{"formula": "gaseous AsCl2(OiPr)⁻", "case": "doublet, anion of: dichloro(isopropoxy)arsine", "xc": "ωB97X-D3(BJ)", "net atomic charge of arsenic in the Hirshfeld scheme [e]": 0.20, "algebraically smallest Hirshfeld charge of an individual chlorine atom [e]": -0.47, "max. Hirshfeld charge on one Cl atom [e]": -0.45, "net charge on the O-i-Pr group from Hirshfeld population analysis [e]": -0.28, "Hirshfeld atomic spin population of arsenic": 0.79, "Hirshfeld spin population ρ_spin of each Cl": 0.06}
{"formula": "wurtzite ZnO", "sg": "P63mc", "case": "Si on Zn's site next to interstitial H, net spin 1 μB at charge +2 and 0 μB at charge +1", "xc": "DD-r2SCAN", "remark": "one charge is never the lowest (negative U); the pair isn't bound at some charges; such barriers missed their lab check, and real ones can be far lower", "height of the crossing point above the initial-state minimum in the configuration coordinate diagram, electron capture at q = +2 [eV]": 0.07, "Marcus activation energy for electron capture by the defect in charge state +2 [eV]": 0.02, "Marcus barrier height for hole trapping at the defect with charge +1 [eV]": 0.00}
{"formula": "gas-phase ligand exchange SiCl(CH3)3 + SiCl(CH3)3 → SiCl2(CH3)2 + Si(CH3)4", "xc": "ωB97M-V//ωB97X-D3(BJ)", "transmission coefficient κ (Eckart tunneling, highest TS, 100 °C)": 1, "transmission coefficient κ (Eckart tunneling, highest TS, 200 °C)": 1, "transmission coefficient κ (Eckart tunneling, highest TS, 300 °C)": 1, "transmission coefficient κ (Eckart tunneling, highest TS, 400 °C)": 1}
{"formula": "clean Si0.5Ge0.5(001)-(2×1) surface", "case": "band of the antisymmetric deformation of CH3 bonded to Si (2 modes per cell) at the reacting site after the step SiH3CH3(g) → SiH2CH3* + H* (at the two atoms of one dimer (bare Si and bare Si)), 2.5 nm² cell", "xc": "PBEsol", "remark": "not checked against measurements; the product may have lower forms; rough, from few k-points", "integrated IR absorption intensity per cell, summed over both in-plane polarisations [km/mol]": 26}
{"formula": "MgO", "sg": "Fm-3m", "case": "vacancy on the magnesium sublattice, net spin 2 μB at charge 0 and 1 μB at charge -1", "xc": "HSE06", "remark": "the carrier changes its orbital on the way; from an extrapolated curve; such barriers missed their lab check, and real ones can be far lower", "classical hole capture barrier at charge -1 from the configuration coordinate diagram [eV]": 0.03, "Marcus barrier height for hole trapping at the defect with charge -1 [eV]": 0.03}
{"formula": "a shorted capacitor of polar (Pca21) Hf0.5Zr0.5O2 (111) between Ir(111) electrodes", "case": "6 cation planes thick, ordered alloy, fcc Ir strained to fit the film, abrupt single-domain model, polarization counted from cubic fluorite, polarized from bottom to top, with one O vacancy just under cation plane 3 from the bottom (by its place in the cubic fluorite), on a site that is threefold in the bulk, one per 45 Å², neutral cell, planes counted from the interface that the polarization points away from", "xc": "r2SCAN+rVV10", "remark": "not checked against measurements", "defect-induced band-edge shift in cation plane 1 (referenced to EF) [eV]": -0.24, "defect-induced band-edge shift in cation plane 2 (referenced to EF) [eV]": -0.52, "defect-induced band-edge shift in cation plane 3 (referenced to EF) [eV]": -0.95, "defect-induced band-edge shift in cation plane 4 (referenced to EF) [eV]": -0.63, "defect-induced band-edge shift in cation plane 5 (referenced to EF) [eV]": -0.38, "defect-induced band-edge shift in cation plane 6 (referenced to EF) [eV]": -0.12}
{"formula": "In-Ga-Zn oxide (amorphous, 1:4:1 metal atomic ratio)", "case": "In atom (neighbours O at 2.04, 2.10, 2.11, 2.12 and 2.22 Å; nearest metal Ga at 3.09 Å), defect-free, quenched sample 3", "xc": "LAK ΔSCF on r2SCAN geometries", "remark": "not checked against measurements; a learned potential made the glass", "EB(In 3d) − ⟨EB(In 3d, defect-free film)⟩ [eV]": -0.01}
{"formula": "single interstitial Ni atom in a-In2O3", "case": "charge +2, Fermi level at mid-gap, mean over cells' lowest sites", "xc": "PBEsol on r2SCAN geometries", "remark": "not checked against measurements; a learned potential made the glass; charge or spin leaves the guest in some cells; an electronic state is unsure; this method may prefer other sites", "insertion energy relative to bulk Ni [eV]": -1.64, "solution energy relative to a free Ni atom [eV]": -7.10}
{"formula": "BaTiO3 (perovskite, 8 f.u. cell, 2 Sr in place of Ba, 2 Zr in place of Ti)", "case": "one quasi-random cell, stress-free, space group Cm, pseudocubic axes a ≤ b ≤ c", "xc": "r2SCAN+rVV10", "remark": "this method missed its lab check; the cell is polar, so this may be a frozen ferroelectric's response", "soft-mode frequency along the a axis [cm⁻¹]": 203, "frequency of the b-polarised soft phonon [cm⁻¹]": 203, "wavenumber of the soft transverse optical phonon polarised along c [cm⁻¹]": 153, "proportion of the ionic dielectric response along a arising from the soft phonon": 0.20, "soft-mode dielectric strength normalised to the sum over all polar phonons (E ∥ b)": 0.20, "soft-mode fraction of the ionic dielectric tensor component ε_ion,cc": 0.13}
{"formula": "the reaction Si3H8* → SiH3SiH2SiH2* + H* on Si-terminated tetragonal MoSi2(112) precovered with 14.5 F per nm²", "case": "1.24 nm² cell", "xc": "harmonic transition-state theory on optB88-vdW//rev-vdW-DF2", "remark": "the same calculation in rev-vdW-DF2 missed its lab check on clean surfaces' barriers; the layer has a lower arrangement that the search missed; the barrier may be far too high, as the path may not begin at the reactant's lowest pose; the surface itself rearranges; counts from the reactant's rearranged layer; the top may be too high, as its layer is in a higher form than the reactant's; may include a further rebuilding of the surface", "log10 of the reactive sticking coefficient at 300 °C, neglecting site blocking by the layer": -14.0}
{"formula": "reaction Rh(CH2CHCHCH2)(Cp)* → Rh(CH2CHCHCH2)* + (Cp)* on Rh(211) precovered with 11.2 H per nm²", "case": "1.78 nm² cell", "xc": "harmonic transition-state theory on RPBE//rev-vdW-DF2", "remark": "may be too fast, as any rise to the separated fragments isn't counted", "log₁₀ of the forward rate constant kf (s⁻¹) at 200 °C": 10.8, "log₁₀ of the forward rate constant kf (s⁻¹) at 300 °C": 11.3, "log₁₀ of the forward rate constant kf (s⁻¹) at 400 °C": 11.6, "log10 of the reactive sticking coefficient at 300 °C, neglecting site blocking by the layer": -6.8}
{"formula": "In-Ga-Zn oxide (amorphous, 1:1:2 metal atomic ratio)", "case": "O atom (bonded to 1 In and 2 Ga; 3.51 Å from the defect) at an O vacancy (charge +2; the missing O was bonded to 1 Ga and 2 Zn; nearest metals Zn at 2.4 Å, Zn at 2.5 Å, Ga at 3.0 Å, Zn at 3.1 Å and Ga at 3.3 Å)", "xc": "LAK on r2SCAN geometries", "remark": "such values missed their lab check; a learned potential made the glass", "nuclear quadrupole coupling constant C_Q of ¹⁷O [MHz]": 5.06}
{"formula": "cleavage by HF with H3PO4 of the Si–O bond of Si(NH2)2(OH)–OSiH3, a silicon oxynitride cluster, in aqueous medium", "case": "3 further explicit waters, etchant at 1 mol/L, its parts already together, an alternative to the lowest path found, associative path", "xc": "r2SCAN-D4/SMD//B3LYP-D4", "remark": "this method missed its lab check", "Gibbs energy of activation at 25 °C taken as the largest increase from the reactants or any preceding minimum [kJ mol⁻¹]": 60.9}
{"formula": "single interstitial Ti atom in a-Al2O3", "case": "charge +1, Fermi level at mid-gap, mean over cells' lowest sites", "xc": "PBEsol on r2SCAN geometries", "remark": "not checked against measurements; a learned potential made the glass; charge or spin leaves the guest in some cells; an electronic state is unsure", "insertion energy relative to bulk Ti [eV]": 0.33, "solution energy relative to a free Ti atom [eV]": -5.49}
{"formula": "rutile SnO2", "case": "tin-site chromium, charge -1, spin 3/2, about D2h symmetry, nucleus: O with 3 Sn at 2.06 to 2.07 Å, 4.27 Å from the atom with the most spin, mean of 8 alike", "xc": "HSE06", "¹⁷O principal hyperfine coupling constant (smallest in magnitude) [MHz]": -0.11, "principal component of A(¹⁷O) with the second-largest magnitude [MHz]": -0.14, "¹⁷O principal hyperfine coupling constant (largest in magnitude) [MHz]": -0.60, "core-polarisation term of the isotropic ¹⁷O HFCC [MHz]": 0.02}
{"formula": "Si-terminated PtSi(011) slab with one Pd atom substituted for Si in its uppermost atomic plane", "case": "axes b < a < c", "xc": "BEEF-vdW on rescaled rev-vdW-DF2 geometries", "remark": "the same calculation in rev-vdW-DF2 missed its lab check on pure metals", "Pd_Si defect formation energy with chemical potentials from solid Pd and solid Si [eV]": 0.49, "energy of segregation from the corresponding site 5.1 Å deep to this site (negative if favorable) [eV]": -0.34}
{"formula": "hydroxylated m-ZrO2(-111) at a bridging OH coverage of 4.5 nm⁻²", "case": "B atom (bonded to 3 F, and to O of the surface) of intact adsorbed BF3, coverage 0.75 per nm²", "xc": "PBEsol ΔSCF on r2SCAN+rVV10 geometries", "remark": "its lab check passed, but had no case like this; a bond of the surface opens", "B 1s core-level binding energy (CLBE, from the surface's pre-adsorption vacuum level, aligned to one measured peak) [eV]": 198.96}
{"formula": "α-Ga2O3:Ta (R-3c) with Ta_Ga on 3.12% of Ga sites, 1.3×10²¹ cm⁻³", "case": "periodic array of neutral dopants, at the undoped r2SCAN lattice, site symmetry 1, no spin-orbit coupling", "xc": "TASK on r2SCAN geometries", "remark": "not checked against measurements; another form is close in energy, and other methods may prefer it; dopant states pin the Fermi level, so the carrier count is an estimate", "spectral weight kept by the unfolded band (conduction band, at the level that 0.5 electrons per dopant would reach) [%]": 81, "share of the band on Ta (conduction band, at the level that 0.5 electrons per dopant would reach) [%]": 8.8, "share of the band on the replaced atom before doping (conduction band, at the level that 0.5 electrons per dopant would reach) [%]": 1.7}
{"formula": "amorphous MgAl2O4 network", "case": "one Ne atom", "xc": "rev-vdW-DF2 on r2SCAN+rVV10 geometries", "remark": "not checked against measurements; a learned potential made the glass", "dissolution energy at the most favourable site (referenced to the free gas, negative for binding, 5-cell median) [eV]": 0.45}
{"formula": "CO adsorbed on bare InAs(110)", "case": "coverage 0.64 per nm², intact", "xc": "RPBE-D3//r2SCAN+rVV10", "remark": "the same calculation in r2SCAN+rVV10 missed its lab check", "adsorption energy (negative if bound) [eV]": -0.22}
{"formula": "amorphous InGaZnO4 surface carrying 6.9 × 10¹⁴ OH/cm²", "case": "band of the O-H stretch of OH bonded to Ga (one mode per cell) at the reacting site before the step O-H* + O-SiH3* → (O)2SiH2* + H2 (earlier: SiH3(NiPr2) binds at O-H and loses NiPr2 as HNiPr2), 1.2 nm² cell", "xc": "rev-vdW-DF2", "remark": "such values missed their lab check in r2SCAN+rVV10; one small patch, and a learned potential made the glass", "ω_harm [cm⁻¹]": 3671}
{"formula": "α-quartz SiO2(0001) surface at a geminal hydroxyl coverage of 9.7 nm⁻²", "case": "O atom (in a molecule with no bond to the surface; bonded to H and C; accepting an H bond from O, donating an H bond to O) of intact adsorbed iPrOH, coverage 0.70 per nm²", "xc": "r2SCAN ΔSCF on r2SCAN+rVV10 geometries", "remark": "its lab check passed, but had no case like this", "O 1s core-level binding energy (CLBE, from the surface's pre-adsorption vacuum level, aligned to one measured peak) [eV]": 538.21, "ΔBE(O 1s) vs. the substrate peak [eV]": 0.21, "initial-state O 1s chemical shift referenced to the substrate signal [eV]": -0.12, "final-state term of ΔEB(O 1s) relative to the substrate peak [eV]": 0.33}
{"formula": "ZrO2:Al,H (antipolar Pbca, Al = 6.25% of cations, H = 3.12% of anions)", "case": "stress-free, one quasi-random Zr30Al2O62H2 cell", "xc": "r2SCAN", "remark": "not checked against measurements", "total energy relative to the ferroelectric orthorhombic phase (Pca21) [meV per formula unit]": 11.7}
{"formula": "rutile TiO2", "sg": "P42/mnm", "case": "Ir on Ti's site, net spin 2 μB at charge +3 and 3 μB at charge +2", "xc": "r2SCAN", "remark": "the spin is unsure; the carrier changes its orbital on the way; depends on the cell's size; from an extrapolated curve; such barriers missed their lab check, and real ones can be far lower", "Marcus activation energy for electron capture by the defect in charge state +3 [eV]": 1.27}